DFT results

1. α-cristobalite SiO2(101) with 4.9 single silanols per nm², reaction O-H* + Ge(OMe)4 → O-Ge(OMe)3* + MeOH (first ligand exchange), 1.63 nm² cell: HSE06-D3(BJ)//r2SCAN+rVV10 (remark: not checked against measurements) energy change on reactant adsorption (adsorbed minus separated) -1.20 eV, E(separated products) − E(separated reactants) -0.84 eV, net energy change from isolated reactants to isolated products at the most favorable site examined -0.92 eV, E(adsorbed products before desorption) − E(separated reactants) -1.41 eV, energy cost of releasing the product molecule from the surface into the gas phase 0.57 eV